Calculated properties

bilayer of H-MoSTe (S-Mo-Te from the bottom) on WSe2 sliding from AbA BaB to AbA CbC stacking, stacking sequence read from the bottom up, capital letters denote anions, lattice-matched by strain by HSE06-D3(BJ) on r2SCAN+rVV10 geometries (remark: not checked against measurements) → change in the electrostatic potential rise from the vacuum below to the vacuum above -32.1 mV, 2D switchable OOP polarization (half the absolute change in dipole moment per area) 0.142 pC/m
clean (110) surface of tungsten, H2O adsorbed on a full inhibitor layer of pyridine (bound by pyridine → C5H4N* + ½ H2; 4.7 per nm²), 1.48 nm² surface unit cell by RPBE//r2SCAN+rVV10 (remark: r2SCAN+rVV10 missed its lab check on layers' densities and losses) → molecular adsorption energy (negative if bound) 0.59 eV
OH-terminated amorphous Al<sub>2</sub>O<sub>3</sub> (7.2 OH nm⁻²), O atom (bonded to C, and to Al of the surface) of intact adsorbed benzaldehyde, at a coverage of 0.90/nm² by PBEsol ΔSCF on r2SCAN+rVV10 geometries (remark: not checked against measurements; one small patch, and a learned potential made the glass; the surface is metastable, as it has a lower form; less sure, as electrons probably drifted into a level that the hole pulls down) → core-level O 1s binding-energy shift (relative to O bonded to C in gaseous benzaldehyde) 0.43 eV
orthorhombic Nb<sub>3</sub>B<sub>4</sub> [Immm], r²SCAN geometry, a < b < c setting by r2SCAN + Boltzmann transport with a constant relaxation time (remark: this method missed its lab check on Hall coefficients for a constant mean free path) → weak-field ordinary Hall coefficient at 295 K with the magnetic field along the a axis -3.23 ×10⁻¹⁰ m³/C, ordinary Hall coefficient R<sub>0</sub> at 295 K in a weak field parallel to b (negative for electron-like carriers) -0.276 ×10⁻¹⁰ m³/C, ordinary Hall coefficient R<sub>0</sub> in the low-field limit (T = 295 K, H ∥ c, negative for electrons) -1.30 ×10⁻¹⁰ m³/C, 295 K ordinary Hall coeff. (low field, avg. over directions, − for electrons, + for holes) -1.60 ×10⁻¹⁰ m³/C
gas-phase dissociative electron attachment e⁻ + HfCp2H2 → HfCp2H⁻ + H by r2SCAN-D4//ωB97X-D3(BJ) (remark: not checked against measurements; a ground state's spin is unsure) → 0 K thermochemical threshold energy 2.73 eV
the reaction SiCl3N(C(CH3)(NCH3))(CH3)* → Me-amd* + SiCl3* on Si-terminated NiSi2(111), Me-amd: N,N'-dimethylacetamidinate by RPBE//rev-vdW-DF2 (remark: only an estimate, as no saddle converged) → E<sub>TS</sub> relative to the gas-phase reactant 2.05 eV
F adatom on Mo(110) already carrying 7.1 C atoms/nm², 1.12 nm² surface supercell by rev-vdW-DF2 (remark: the surface itself rearranges; the layer has a lower arrangement that the search missed; the search may have missed a lower arrangement of the layer; may include a further rebuilding of the surface) → adsorbate net charge from Bader charge analysis -0.59 e, ΔWF on adsorption 0.60 eV, highest harmonic vibrational frequency of the adsorbate 593 cm^-1
ligand dissociation step Al(CH<sub>3</sub>CH(CH<sub>2</sub>)CH<sub>3</sub>)Br<sub>2</sub>_ads → AlBr<sub>2</sub>_ads + CH<sub>3</sub>CH(CH<sub>2</sub>)CH<sub>3</sub>_ads on the Al-terminated Al<sub>3</sub>Ti(110) slab by harmonic transition-state theory on optB88-vdW//rev-vdW-DF2 (remark: the same calculation in rev-vdW-DF2 missed its lab check on barriers) → log10 k<sub>fwd</sub> (s⁻¹) at 200 °C 7.4, log10 k<sub>fwd</sub> (s⁻¹) at 300 °C 8.2, log10 k<sub>fwd</sub> (s⁻¹) at 400 °C 8.8, 300 °C reverse rate constant per site at unit coverages, log10(k/s⁻¹) 10.3, log10 of the reactive sticking coefficient at 300 °C 0.0
neutral V atom interacting with a neutral Ge atom in vacuum, lowest potential curve found, separated-atom asymptote set to zero by scalar-relativistic CCSD(T) (remark: not checked against measurements) → energy relative to the separated atoms at R = 0.25 Å 7941.3 eV, energy relative to the separated atoms at R = 0.3 Å 5154.4 eV, energy relative to the separated atoms at R = 0.35 Å 3541.0 eV, energy relative to the separated atoms at R = 0.4 Å 2510.4 eV, energy relative to the separated atoms at R = 0.45 Å 1740.2 eV, energy relative to the separated atoms at R = 0.5 Å 1232.6 eV
lone rhodium (Rh) atom on free-standing pristine monolayer 1H-MoS<sub>2</sub>, lattice stretched 4% in both in-plane directions by RPBE on r2SCAN+rVV10 geometries (remark: the same calculation in r2SCAN+rVV10 missed its lab check) → binding energy at the most stable site, relative to the free atom (positive = bound) 2.61 eV, energy at the penetration transition state, referenced to the free atom -0.32 eV
clean (10-10)-oriented AlN surface, reaction GaCl3(g) → GaCl2* + Cl* (dissociative adsorption; GaCl2 goes to the N atom and Cl to the Al atom) at two bonded surface atoms (bare Al and bare N), surface cell area 1.23 nm² by HSE06-D3(BJ)//r2SCAN+rVV10 (remark: not checked against measurements) → ΔE<sub>ads</sub> before reaction (negative if bound) -4.26 eV, ΔE<sub>rxn</sub> from the separated reactants to the product -4.39 eV
tetragonal (P42/nmc) Hf<sub>0.5</sub>Zr<sub>0.5</sub>O<sub>2</sub>:Ga with Ga at a cation-site fraction of 12.5% and compensating V_O at an O-site fraction of 3.12%, zero pressure, one Hf<sub>14</sub>Zr<sub>14</sub>Ga<sub>4</sub>O<sub>62</sub> SQS by r2SCAN+rVV10 (remark: not checked against measurements; the tetragonal cell is distorted, and is tetragonal only on average) → K<sub>VRH</sub> 214 GPa, G<sub>VRH</sub> 84 GPa
decomposition of adsorbed Ir(hfac)(CO) to adsorbed Ir(CO) and adsorbed hexafluoroacetylacetonate on Ir(211), hfac: hexafluoroacetylacetonate by harmonic transition-state theory on RPBE//rev-vdW-DF2 (remark: no saddle was found on the path) → log10 k<sub>fwd</sub> (s⁻¹) at 200 °C 13.0, log10 k<sub>fwd</sub> (s⁻¹) at 300 °C 13.1, log10 k<sub>fwd</sub> (s⁻¹) at 400 °C 13.1, 300 °C reverse rate constant per site at unit coverages, log10(k/s⁻¹) 5.2
surface reaction TiCl<sub>2</sub>(ads) + H(ads) → TiCl(ads) + HCl(ads) on Si-terminated C49 TiSi<sub>2</sub>(021) (a < c < b setting) by harmonic transition-state theory on r2SCAN+rVV10//rev-vdW-DF2 (remark: the same calculation in rev-vdW-DF2 missed its lab check on barriers; only an estimate, as no saddle converged) → log10(k<sub>f</sub>/s⁻¹) at 200 °C, per site at unit coverages -2.5, log10(k<sub>f</sub>/s⁻¹) at 300 °C, per site at unit coverages 0.5, log10(k<sub>f</sub>/s⁻¹) at 400 °C, per site at unit coverages 2.6, 300 °C reverse rate constant per site at unit coverages, log10(k/s⁻¹) 11.9
near-interfacial V_O defect containing 2 added H atoms, a-Al<sub>2</sub>O<sub>3</sub> on a-InGaZnO<sub>4</sub>, 0.7 Å into the a-InGaZnO<sub>4</sub> from interface 2 by TASK (remark: one site in one model; a metastable level in HSE06; the glass itself may hold the carrier; the same calculation in HSE06 missed its lab check) → thermodynamic charge-state transition energy (+1/0) measured from the valence band top of amorphous InGaZnO<sub>4</sub> 0.48 eV
otherwise hydrogen-terminated 4H-SiC(000-1) surface with steps one bilayer high, reaction C3H8(g) → CH(CH3)2* + H* (dissociative adsorption; CH(CH3)2 goes to the Si atom and H to the C atom) at an atom of a step's edge and the lower terrace's nearest (bare Si and bare C), surface cell area 2.62 nm² by rev-vdW-DF2//r2SCAN+rVV10 (remark: not checked against measurements) → ΔE<sub>ads</sub> before reaction (negative if bound) -0.33 eV, ΔE<sub>rxn</sub> from the separated reactants to the product -2.54 eV
gas-phase reaction FeCpCl(CO)2 → FeCp(CO)2 + Cl by ωB97M-V//PBE0-D3(BJ) → BDE at 298 K 299.0 kJ mol⁻¹, reaction Gibbs energy, Δ<sub>r</sub>G, at T = 298 K and p = 1 bar 256 kJ mol⁻¹, reaction Gibbs energy, Δ<sub>r</sub>G, at T = 500 K and p = 1 bar 227 kJ mol⁻¹, reaction Gibbs energy, Δ<sub>r</sub>G, at T = 700 K and p = 1 bar 198 kJ mol⁻¹
amorphous oxide with a metal composition of In:Ga:Zn = 1:1:2, O atom (bonded to 2 In and 2 Zn; to 2 In and 1 Zn without the defect; 2.89 Å from the defect) at an O vacancy (charge +2; the missing O was bonded to 2 In and 2 Zn; nearest metals Zn at 2.0 Å, In at 2.4 Å, In at 2.4 Å, Zn at 3.0 Å and Ga at 3.4 Å) by r²SCAN (remark: not checked against measurements; a learned potential made the glass; includes a lasting rearrangement of the glass; without the cell's charged background, about 0.2 eV higher per unit of positive charge; with the core hole its sign may differ) → initial-state O 1s core-level binding energy shift relative to the O average in the defect-free film 0.20 eV, initial-state oxygen 1s core-electron binding energy minus that of the same atom without the defect 0.82 eV
amorphous In-Ga oxide (In:Ga = 1:1), O atom (bonded to 2 In and 1 Ga; 3.10 Å from the defect) at interstitial H (charge -1; as H on metal; nearest metals In at 1.8 Å, Ga at 2.3 Å, Ga at 2.9 Å, In at 3.0 Å and Ga at 3.2 Å) by LAK on r2SCAN geometries (remark: such values missed their lab check; a learned potential made the glass; usually not the lowest form at this charge) → oxygen-17 quadrupolar coupling C_Q 4.42 MHz
(100) ScF<sub>3</sub> at the fivefold site, reaction Sc* + 3 F* + 2 SiBr4(g) → Sc vacancy + ScFBr2(g) + 2 SiFBr3(g) at a top Sc atom (originally bonded to 5 F), surface unit cell of 1.62 nm² by HSE06-D3(BJ)//r2SCAN+rVV10 (remark: r2SCAN+rVV10 missed its lab check on which materials etch; the vacancy's form may be peculiar to r2SCAN+rVV10) → overall ΔE per removed atom 5.06 eV
the reaction CH2* → CH* + H* on Mo/Si-terminated tetragonal MoSi2(110) by r2SCAN+rVV10//rev-vdW-DF2 (remark: not checked against measurements) → surface reaction energy ΔE, each adsorbate in its own cell -0.59 eV
first intermediate in the aqueous cleavage of the Si-O bond of SiF3-OSiF3 (a cluster model of SiO2) by water, 3 further explicit waters, in pure water, associative path; at this point: adduct by ωB97M-V/SMD//B3LYP-D4 → Wiberg bond index of the Si–O bond to the leaving group 0.62, IAO atomic charge at the Si centre 2.05 e, IAO charge q(O) of the leaving atom -1.02 e
solution-phase equilibrium [Ni(C<sub>2</sub>HO<sub>4</sub>)(H<sub>2</sub>O)<sub>5</sub>]⁺ ⇄ [Ni(C<sub>2</sub>O<sub>4</sub>)(H<sub>2</sub>O)<sub>4</sub>] + H⁺ + H<sub>2</sub>O (solvent: water), ligand, in any protonation state: oxalate by ωB97M-V/SMD//B3LYP-D4 with no outer waters and a literature proton hydration energy (remark: this method missed its lab check; the method's mean absolute error on like measurements is 4.1 log units) → acid dissociation exponent at 25 °C -3.3, ΔG°_rxn(25 °C) -18.8 kJ mol⁻¹
the aqueous cleavage of the B-N bond of B(OH)2-NHB(NH2)2 (a cluster model of boron nitride) by water (helped by H3PO4), 3 further explicit waters, etchant at 1 mol/L, associative path by r2SCAN-D4/SMD//B3LYP-D4 (remark: this method missed its lab check) → largest free energy barrier at 25 °C measured from the reactants or any preceding minimum 45.8 kJ mol⁻¹, log₁₀(k<sub>TST</sub>/s⁻¹) per bond (25 °C, [etchant] = 1 M) 4.8
the aqueous cleavage of the Ta-O bond of TaO(OH)2-OTaO(OH)2 (a cluster model of Ta2O5) by HO2⁻ (keeping its O-O bond), 3 further explicit waters, etchant at 1 mol/L, a path on which the metal first binds the new group by r2SCAN-D4/SMD//B3LYP-D4 (remark: this method missed its lab check; includes the metal's uptake of water; the metal may hold too few waters; forms with a further bridge, which can be much lower, were left out) → ΔG<sub>RC</sub> relative to isolated reactants (T = 25 °C) -85.6 kJ mol⁻¹, ΔG of the first intermediate (bond unbroken, new non-aqua ligand on the metal) vs. separated reactants at 25 °C -113.9 kJ mol⁻¹, ΔG(IM2) relative to isolated reactants (bond unbroken, new metal-bound group other than H₂O, T = 25 °C) -108.8 kJ mol⁻¹, Gibbs free energy of the third transition state (Ta–O bond formation with 2 H transfers) relative to the separated reactants at 25 °C -117.5 kJ mol⁻¹, Gibbs energy ΔG at 25 °C of the third intermediate referenced to the separated reactants (uncleaved bond, new ligand other than water at the metal centre) -145.8 kJ mol⁻¹, free energy of the product complex with respect to the isolated reactants at 25 °C -89.3 kJ mol⁻¹
amorphous HfO<sub>2</sub> surface with an OH density of 6.7 nm⁻², reaction Hf(NMe2)4 → HfC8H24N4(H)* (in which the surface's O-H bond parts, with what it took from the surface in brackets; Hf(NMe2)4 = tetrakis(dimethylamido)hafnium), 1.19 nm² surface unit cell by ωB97M-V//r2SCAN+rVV10 (remark: r2SCAN+rVV10 missed its lab check on barriers; from a constrained structure, not a true saddle; one patch of a glass that a learned potential made) → TS energy relative to separated reactants -2.64 eV
BCl⁻ formation through loss of neutral AsH<sub>3</sub> in DEA to gaseous BCl(AsH<sub>3</sub>) by PBE0-D3(BJ)//ωB97X-D3(BJ) (remark: not checked against measurements; the neutral has a lower form) → 0 K thermochemical threshold energy -0.03 eV
the reactant complex of the gas-phase oxidative addition RhCp + CH3OH → RhH(CH3O)Cp, triplet by ωB97M-V//ωB97X-D3(BJ) (remark: not checked against measurements) → enthalpy change from the free reactants at 298 K -63.9 kJ mol⁻¹
parallel-aligned MoS<sub>2</sub> bilayer undergoing in-plane interlayer translation from AbA BcB to AbA CaC registry, stacking written from the bottom layer up, anion sites capitalized by LDA (remark: not checked against measurements) → energy per unit length of a shear soliton (FK model) 1.103 eV/nm, energy per unit length of a tensile strain soliton (FK model) 1.775 eV/nm, Frenkel–Kontorova width of a tensile-type domain wall 5.66 nm
amorphous InGaZnO4, Zn atom (bonded to 5 O; to 4 O without the defect; 2.75 Å from the defect) at interstitial H (charge -1; as a hydroxyl; nearest metals Ga at 2.2 Å, Ga at 2.5 Å, Ga at 2.7 Å, Zn at 2.8 Å and In at 3.0 Å) by r²SCAN (remark: such values missed their lab check; a learned potential made the glass; metals trap two of the electrons, and in HSE06 such forms are almost never as stable as charge +1; includes a lasting rearrangement of the glass) → electric quadrupole interaction constant C_Q(⁶⁷Zn) -14.9 MHz, electric field gradient asymmetry parameter 0.41
gas-phase dissociative electron attachment e⁻ + GeCl3(NMe2) → GeCl3⁻ + NMe2 by ωB97M-V//ωB97X-D3(BJ) (remark: not checked against measurements) → 0 K thermochemical threshold energy -0.83 eV
Si dangling bond (backed by two Si and one O) near the interface of SiO2 on Si(001) (model 3), 0.7 Å into the Si from interface 2, total charge 0, reaction: Si• + H2O → Si-OH + H by HSE06 (remark: one path at one site in one model; the released atom ends up bonded, not free; an end point may not be fully relaxed; the path dips below its end; not checked against measurements) → energy of the final state relative to the initial state -0.85 eV